First-principles data

When C16H18CuO10 (space group P-1) is calculated with r2SCAN+rVV10, the band gap pressure coefficient is -11.7 meV/GPa, the computed slope of E_g versus the natural logarithm of volume is 0.17 eV, the computed direct band gap deformation potential ∂E_g,dir/∂ln V is 0.08 eV and the B is 14.4 GPa.

We ran r2SCAN+rVV10 shifted to the HSE06 gap on C₉H₁₃N₅O₃ (space group P1̄, #2) and found that its principal refractive index at 589 nm (31° from a) is 1.49, its refractive index at 589 nm at 36° to the c axis is 1.84 and its refractive index at 589 nm at 54° to the c axis is 1.92.

We ran r2SCAN+rVV10 on ordered Cs₀.₅Rb₀.₅K₂Bi (space group P6̄m2, #187) and found that its shortest K–Bi distance is 3.55 Å, its shortest Cs–Bi distance is 3.71 Å and its shortest Rb–Bi distance is 3.71 Å.

When CaGa6Te10 (space group C2) is calculated with r2SCAN+rVV10, the splitting of the top two valence bands is 0.12 eV.

We ran r2SCAN+U+rVV10 shifted to the HSE06 gap on Mg₂FeI₆ (space group C2/m, #12) and found that its zero-frequency electronic refractive index is 2.09, its optical dielectric constant is 4.39, its RI at 589 nm is 2.17, its birefringence in the long-wavelength limit is 0.059, its birefringence at 589 nm is 0.073 and its Abbe number V_d is 20.

When Pd₈Al₂Se (space group P4/mmm, #123) is calculated with DFT-r2SCAN, the Bader partial charge averaged over Pd sites is -0.41 e, the Bader partial charge averaged over Al sites is 1.75 e and the Bader partial charge averaged over Se sites is -0.19 e.

We ran DFT-r2SCAN on Li₄NpTa₃N₈ (space group R3̄m, #166) and found that its DOS(E_F) (with SOC) is 0.18 per eV per atom.

We ran DFT-r2SCAN on Mo₃Rh₂Pt₂ (space group P1̄, #2) and found that its R(450 nm) is 66 %, its R(550 nm) is 67 %, its R(633 nm) is 67 % and its R(650 nm) is 68 %.